| Formula | Case | Method | Remark | BE(W 4f7/2) relative to the Fermi edge with single-line experimental calibration [eV] | W 4f7/2 relative binding energy (substrate line set to zero) [eV] |
|---|---|---|---|---|---|
| clean (110) surface of tungsten | surface W atom (bonded to 10 W, and to S of the adsorbate; level with the adsorbate-free surface's top heavy atom; one of 2 alike) beside intact adsorbed PhSH, 0.88 nm⁻² coverage | RPBE ΔSCF on r2SCAN+rVV10 geometries | its lab check passed, but had no case like this; at best metastable, as a reacted form is lower | 31.13 | -0.26 |